Simulation summary

ZrNi6Al [P4/mmm]
functional: DFT-LDA
DOS near EF (about ±0.2 eV): 0.756 states/eV per atom

barium calcium cadmium oxide BaCaCdO3 [Cmcm, no. 63]
functional: DFT (PBEsol)
me*: 0.46 m_0

lanthanum copper tin selenide La3CuSnSe7 [P63, no. 173], +2.4% biaxial strain in the (0001) plane
functional: DFT (PBEsol)
lowest zone-center optical phonon frequency (negative if imaginary): 44.34 1/cm
direction-averaged optical dielectric constant: 9.644
long-wavelength index of refraction (isotropic average): 3.105

Ca2MgNBi [P4/mmm, no. 123]
functional: optPBE-vdW
bulk modulus K: 60 GPa

MgAs2O6 [P-31m, no. 162], -2.4% uniaxial strain along [11-20]
functional: HSE06 hybrid DFT
volume per atom: 10 Å³ per atom

Si7C [Pmm2, no. 25], -0.8% uniaxial strain along [100]
functional: LAK
theoretical Eg: 0.2 eV

MoCr7 intermetallic [I4/mmm, no. 139]
functional: HSE06 hybrid DFT
remark: doubtful: a missing or small moment may come from starting with too little spin, or none
enthalpy of formation: 1.0 eV atom⁻¹

Pd2Tl3 [P-3m1], -2.4% biaxial strain in the (10-10) plane
functional: r2SCAN meta-GGA
DOS near EF (about ±0.2 eV): 0.279 states/eV per atom
strain energy: 8.423 meV per atom
half-trace of the in-plane stress tensor (compression negative): -2.500 GPa

barium zirconium palladium oxide Ba2ZrPdO6 [Fm-3m, no. 225]
functional: DFT (PBEsol)
remark: doubtful
direction-averaged optical dielectric constant: 7.004
average lattice thermal conductivity at room temperature: 8.088 W/(m·K)
direction-averaged lattice contribution to the thermal conductivity at room temperature with every element isotopically pure: 8.173 W/(m·K)
long-wavelength index of refraction (isotropic average): 2.647

Ti5Nb intermetallic [P6/mmm, no. 191]
functional: RPA@r2SCAN
enthalpy of formation: 0.1 eV atom⁻¹

cadmium arsenide CdAs2 [I4122, no. 98], -1.6% uniaxial strain along [110]
functional: r2SCAN meta-GGA
lowest zone-center optical phonon frequency (negative if imaginary): 51.01 1/cm
average lattice thermal conductivity at room temperature: 3.649 W/(m·K)
basal-plane (⊥ c) lattice thermal conductivity at room temperature: 2.807 W/(m·K)
κL,c(300 K): 5.333 W/(m·K)
direction-averaged lattice contribution to the thermal conductivity at room temperature with every element isotopically pure: 3.675 W/(m·K)

Hf4WCr [P4/mmm]
functional: DFT (PBEsol)
volume per atom: 19 Å³ per atom